DFT results

According to DFT (PBEsol), the (100) surface of NiPdSi2 [P21] (13.5 Å film) has a surface energy per unit area of 1.10 J/m2. According to DFT-LDA, a neutral zinc-site vacancy (site 2 of 2) in HgZn₂S₃ [P6₃mc] (36-atom cell, from the pure elements) (remark: doubtful: it includes the strain energy of another functional's geometry) has a defect formation enthalpy ΔH_f of 4.05 eV. According to BLYP, an antimony substitutional on selenium (site 2 of 2) in Cd₂Zn₂Se₃Te [Pmm2] (1 in 12) (remark: doubtful) has a cell spin magnetic moment of 0.085 μB and a maximum atom-resolved spin moment of 0.033 μB. According to DFT (PBEsol), Mg₂Hg₂SeTe₃ [Pm] has a unit-cell parameter a of 7.753 Å, a b of 4.532 Å, a c-axis length of 7.825 Å, a D_calc of 5.843 g/cm3, a mean nearest-neighbour distance of 2.703 Å and a conventional-cell β of 109.6 deg. At the DFT (PBEsol) level, Cr₄Mo₃WN₈ [P3̄m1] (remark: doubtful) shows a D_calc of 9.254 g/cm3, a mean nearest-neighbour distance of 2.052 Å, a unit-cell parameter a of 5.533 Å, a c-axis length of 5.358 Å, an average nearest-neighbor distance around Mo (CN = 6) of 2.151 Å and an average nearest-neighbor distance around W (CN = 6) of 2.144 Å. At the MACE-MPA-0 (machine-learned potential) level, In substituting for Sn in Au5Sn [R32] (1 in 4) shows a substitution energy E_sub of -0.31 eV. At the PET-OMAD-S (machine-learned potential) level, Ga₂AlAs₃ [Imm2] shows a formation enthalpy of -0.35 eV per atom. According to PET-OMat-S (machine-learned potential), the (111) surface of antifluorite Be2B [Fm-3m] (7.9 Å film) has a surface energy per unit area of 1.46 J/m2. At the DFT (PBE) level, a (112̄0) slab of strontium subnitride [R3̄m] (5.8 Å film) shows a mean nearest-neighbour distance of 2.389 Å, a film thickness (nucleus to nucleus) of 3.869 Å and a shortest interatomic distance of 2.327 Å. At the DFT (PBEsol) level, an antimony substitutional on sulfur in Zn₂SSe [R3m] (1 in 7) shows a unit-cell parameter a of 3.940 Å, a c-axis length of 19.06 Å, a mean dopant–neighbour distance over the 4 closest atoms of 2.572 Å and a relative change in volume per atom of 2.774 %. According to AM05, a gold substitutional on lead in galena (lead sulfide) (12.5% Au) has a theoretical largest energy gap near the Fermi level of 0.325 eV and a theoretical highest occupied to lowest unoccupied eigenvalue gap of 0.000 eV. As measured, undoped PbS (Fm-3m) has a band gap of 0.4 eV (bulk). At the PBE+rVV10L level, 2H delafossite AuAlO₂ shows a theoretical largest energy gap near the Fermi level of 0.540 eV and a theoretical highest occupied to lowest unoccupied eigenvalue gap of 0.540 eV. According to DFT (PBEsol), the (110) surface of AlSb [F-43m] (17.6 Å film) has an electron affinity (EA) of 4.20 eV. When the (110) surface of AlSb (F-43m) is measured, the electron affinity is 3.6 eV (single crystal, (110) face, 300 K). According to r2SCAN meta-GGA, an aluminum substitutional on indium in InSn [Pm3̄m] (1 in 16) (remark: doubtful) has a substitution energy E_sub of 0.19 eV. At the DFT (PBEsol) level, a neutral Si vacancy in MoMn2Si [Fm-3m] (32-atom cell) (remark: doubtful) shows a D(E) averaged from about 0.4 eV below to about 0.4 eV above E_F of 0.712 states/eV per atom. At the DFT (PBEsol) level, a (112̄0) slab of AgGaNBr [R3m] (8.3 Å film) shows a surface energy per unit area of 0.40 J/m2. At the PW91 level, a (110) slab of NaCl-type indium monoselenide (4.2 Å film) shows a D(E) averaged from about 0.2 eV below to about 0.2 eV above E_F of 0.520 states/eV per atom. According to PBE+D3(BJ), Sb₈Te₄SeS₇ [Pm] has a D_calc of 5.600 g/cm3, a mean nearest-neighbour distance of 2.632 Å, a unit-cell parameter a of 11.12 Å, a b of 3.983 Å, a c-axis length of 11.97 Å and a conventional-cell β of 90.32 deg. At the rVV10 level, TaWSSe₃ [P3m1] shows a unit-cell parameter a of 3.394 Å and a c-axis length of 12.80 Å. According to DFT (PBE), gold(III) sulfide [Fdd2] (remark: doubtful: the gap is so narrow that the bands may be crossed or inverted) has a theoretical E_g of 0.06 eV. According to r2SCAN meta-GGA, MgInPt2Zn2 [Imm2] (remark: doubtful: it includes the strain energy of another functional's geometry) has a mixing enthalpy with respect to Imma MgPtZn and Imma InPtZn of -39.47 meV per atom. According to DFT (PBEsol), a copper substitutional on platinum in ZrPtSi₂ [Pmn2₁] (1 in 8) has a unit-cell parameter a of 4.059 Å, a b of 5.736 Å, a c-axis length of 5.280 Å, a mean dopant–neighbour distance over the 7 closest atoms of 2.562 Å and a relative change in volume per atom of -0.582 %. According to r2SCAN meta-GGA, a silver substitutional on zinc in CdZnSeTe [R3m] (1 in 7) (remark: doubtful: it includes the strain energy of another functional's geometry) has a substitution energy E_sub of 1.20 eV. According to DFT (PBEsol), Cs substituting for Ba in Ba [Im-3m] (1 in 32) has a unit-cell parameter a of 4.903 Å, a mean dopant–neighbour distance over the 8 closest atoms of 4.297 Å and a relative change in volume per atom of 1.014 %. According to revTPSS, a nitrogen substitutional on carbon (site 2 of 4) in Ta₅Nb₂C₇ [C2/m] (14.3% N) has a D(E) averaged from about 0.4 eV below to about 0.4 eV above E_F of 0.330 states/eV per atom. According to DFT (PBEsol), a neutral cobalt-site vacancy in delafossite PtCoO₂ (28-atom cell) (remark: doubtful: the average over energy may be far from the value at the Fermi level itself, and can even change the other way) has a D(E) averaged from about 0.4 eV below to about 0.4 eV above E_F of 0.488 states/eV per atom. At the PBE+D3(BJ) level, Pt4S3Se4Te [Pm] shows a formation enthalpy of -0.40 eV per atom. At the DFT (PBE) level, a (112̄0) slab of Cd₅STe₄ [R3m] (9.2 Å film) shows an ionization energy of 5.42 eV. According to DFT (PBE), a slab cut parallel to the (010) plane of NbV (about 14 Å thick ({110} on the underlying cubic axes), with Cr for the outermost V) has a magnetization M of 0.09 μ_B/atom. According to r2SCAN+D3(BJ), a tin substitutional on antimony in Al₄SbAs₃ [P4̄3m] (1 in 4) has a theoretical largest energy gap near the Fermi level of 0.799 eV and a theoretical highest occupied to lowest unoccupied eigenvalue gap of 0.000 eV. At the PBE+D3(BJ) level, an arsenic substitutional on tellurium (6-fold site) in a sheet of Sb₂SeTe₂ (12.5% As) (remark: doubtful) shows an E_vac − E_F of 5.37 eV. According to DFT (PBEsol), a (112̄0) slab of MgLu [P6̄m2] (8.2 Å film) has an E_vac − E_F of 3.28 eV.